Calculated properties

crystal & symmetry & case & method & result & expt. \\
\hline
ZnCu$_2$SiS$_4$ & Pmn2$_1$, No. 31 & - & DFT (r2SCAN) & D$_{calc}$ 4.04 g/cc; energy relative to competing phases -15 meV per atom; cohesive energy 3.89 eV atom⁻¹ & density 3.964 g/cm³ (orthorhombic, calculated from X-ray cell) \\
BiLaCaSrO$_6$ & Pc, No. 7 & - & r2SCAN+rVV10 & D$_{calc}$ 6.44 g/cc; energy relative to competing phases -26 meV per atom; cohesive energy 5.51 eV atom⁻¹ & - \\
Cu$_2$Sc$_2$P$_3$ & C2/m, No. 12 & - & DFT (r2SCAN) & D$_{calc}$ 4.63 g/cc; energy relative to competing phases 34 meV per atom; cohesive energy 4.72 eV atom⁻¹; total density of states (TDOS) at E$_F$ 0.08 per eV per atom & - \\
ZrMoP & P-62m & - & DFT (r2SCAN) & D$_{calc}$ 7.57 g/cc; energy relative to competing phases -35 meV per atom; cohesive energy 5.98 eV atom⁻¹; total density of states (TDOS) at E$_F$ 0.38 per eV per atom & - \\
Ni$_3$Fe$_4$ & P$\bar{1}$, No. 2 & - & DFT (r2SCAN) & D$_{calc}$ 8.39 g/cc; energy relative to competing phases 29 meV per atom; cohesive energy 4.72 eV atom⁻¹; total density of states (TDOS) at E$_F$ 0.69 per eV per atom & - \\
perovskite RhNdO$_3$ & - & - & hybrid DFT (HSE06) & D$_{calc}$ 8.15 g/cc; energy relative to competing phases -97 meV per atom & - \\
FeLiP & P4/nmm, No. 129 & - & DFT (PBEsol) & D$_{calc}$ 4.02 g/cc; energy relative to competing phases -29 meV per atom; total density of states (TDOS) at E$_F$ 0.51 per eV per atom & - \\
chalcopyrite SnMgAs$_2$ & I$\bar{4}$2d, No. 122 & - & DFT (r2SCAN) & D$_{calc}$ 4.40 g/cc; energy relative to competing phases -41 meV per atom; cohesive energy 3.08 eV atom⁻¹ & - \\
GaInO$_3$ II & - & spin polarization neglected & DFT (r2SCAN) & D$_{calc}$ 6.71 g/cc; cohesive energy 4.72 eV atom⁻¹ & - \\
CsCl-type CoZr & - & spin polarization neglected & DFT (r2SCAN) & D$_{calc}$ 7.89 g/cc; cohesive energy 5.33 eV atom⁻¹; total density of states (TDOS) at E$_F$ 1.161 per eV per atom & CoZr (Pm-3m): density 7.7 g/cm³ \\
VSe$_2$ & P$\bar{6}$m2, No. 187 & - & r2SCAN+rVV10 & D$_{calc}$ 5.63 g/cc; energy relative to competing phases 6 meV per atom; cohesive energy 4.30 eV atom⁻¹ & - \\
CaIrSi3 & I4mm & - & DFT (r2SCAN) & D$_{calc}$ 6.08 g/cc; energy relative to competing phases -3 meV per atom; cohesive energy 5.30 eV atom⁻¹; total density of states (TDOS) at E$_F$ 0.37 per eV per atom & - \\
KGe$_2$V$_3$O$_9$ & P6$_3$/mmc, No. 194 & - & r2SCAN+U & D$_{calc}$ 3.90 g/cc; energy relative to competing phases -12 meV per atom & - \\
AlZnPSe & R3m, No. 160 & - & r2SCAN+rVV10 & D$_{calc}$ 3.94 g/cc; energy relative to competing phases 8 meV per atom; cohesive energy 3.69 eV atom⁻¹ & - \\
Rb2Mn3Te4 & Ibam & - & DFT (r2SCAN) & D$_{calc}$ 4.60 g/cc; energy relative to competing phases -56 meV per atom; cohesive energy 3.19 eV atom⁻¹ & - \\
In$_2$AsTe & P4/mmm, No. 123 & - & DFT (r2SCAN) & D$_{calc}$ 6.78 g/cc; energy relative to competing phases 202 meV per atom; cohesive energy 2.72 eV atom⁻¹; total density of states (TDOS) at E$_F$ 0.22 per eV per atom & - \\
CrB-type AlZr & - & - & r2SCAN+rVV10 & D$_{calc}$ 5.03 g/cc; energy relative to competing phases 25 meV per atom; cohesive energy 5.38 eV atom⁻¹; total density of states (TDOS) at E$_F$ 0.58 per eV per atom & density 5.022 g/cm³ (X-ray density) \\
La2MgAl3 & R-3m & - & DFT (r2SCAN) & D$_{calc}$ 4.51 g/cc; energy relative to competing phases 0 meV per atom; cohesive energy 3.84 eV atom⁻¹; total density of states (TDOS) at E$_F$ 0.52 per eV per atom & - \\
InNbHfC & P6$_3$mc, No. 186 & - & DFT (r2SCAN) & D$_{calc}$ 9.98 g/cc; energy relative to competing phases 2 meV per atom; total density of states (TDOS) at E$_F$ 0.28 per eV per atom & - \\
GaCoMn & P$\bar{3}$m1, No. 164 & spin polarization neglected & DFT (r2SCAN) & D$_{calc}$ 9.03 g/cc; cohesive energy 3.35 eV atom⁻¹; total density of states (TDOS) at E$_F$ 2.163 per eV per atom & - \\
Ti$_3$B$_4$ & Immm, No. 71 & - & DFT (r2SCAN) & D$_{calc}$ 4.58 g/cc; energy relative to competing phases -3 meV per atom; cohesive energy 6.54 eV atom⁻¹; total density of states (TDOS) at E$_F$ 0.30 per eV per atom & density 4.558 g/cm³ (X-ray density) \\
CdGa4Sb4Se & R3m & - & DFT (r2SCAN) & D$_{calc}$ 5.51 g/cc; energy relative to competing phases 7 meV per atom; cohesive energy 2.85 eV atom⁻¹ & - \\
In$_2$TiHf$_3$C$_2$ & P3m1, No. 156 & - & DFT (r2SCAN) & D$_{calc}$ 10.23 g/cc; energy relative to competing phases 16 meV per atom; cohesive energy 6.27 eV atom⁻¹; total density of states (TDOS) at E$_F$ 0.25 per eV per atom & - \\
Mo$_2$W & Fmmm, No. 69 & - & DFT (r2SCAN) & D$_{calc}$ 13.22 g/cc; energy relative to competing phases 5 meV per atom; cohesive energy 6.41 eV atom⁻¹; total density of states (TDOS) at E$_F$ 0.48 per eV per atom & - \\